interstitial H in a TiN(001)/a-Al2O3/TiN(001) stack with an excess of 5.2 O per nm², site 4.4 Å from the electrode's outer plane (interface 1, in a-Al2O3), 8.6×10¹³ /cm² | LAK (remark: one site in one model; includes another atom's leaving its site) | Bader electron transfer from the defect to the electrode 0.50 | charge state of the H atom by Bader charge partitioning 0.60 e
substitutional N on the O site in the TiN(111)/m-HfO2(001)/TiN(111) metal–insulator–metal stack, in m-HfO2, 8.4 Å from the outermost atomic plane of the electrode at interface 1, coordinated by 3 Hf, 6.3×10¹³ cm⁻² | r2SCAN (remark: one site in one model) | Bader electron transfer from the defect to the electrode 0.00 | d_min of the N atom (bond to Hf) 1.980 Å | charge state of the N atom by Bader charge partitioning -1.66 e
Ge substituting for Al in a stack of amorphous Al2O3 sandwiched between Mo(110) electrodes, with 6.2 nm⁻² of excess O, 2.4 Å from the electrode's outer plane at interface 1, at a site bonded to 5 O, 8.9×10¹³ per cm² | HSE06 (remark: one site in one model) | Bader electron transfer from the defect to the electrode -0.23 | charge state of the Ge atom by Bader charge partitioning 1.53 e
Y on Hf's site in a stack of monoclinic HfO2(010) between Mo(110) electrodes, 2.6 Å from the electrode's outer plane at interface 1, at a site bonded to 1 Mo + 5 O, 9.4×10¹³ per cm² | r2SCAN (remark: one site in one model) | Bader electron transfer from the defect to the electrode -0.21 | d_min of the Y atom (bond to O) 2.150 Å | charge state of the Y atom by Bader charge partitioning 2.08 e
Ti on Hf's site in a stack of amorphous HfO2 between Ru(0001) electrodes, 2.8 Å from the electrode's outer plane at interface 1, at a site bonded to 5 O + 3 Ru, 10.5×10¹³ per cm² | HSE06 (remark: one site in one model; run without spin) | Bader electron transfer from the defect to the electrode -0.08 | charge state of the Ti atom by Bader charge partitioning 2.14 e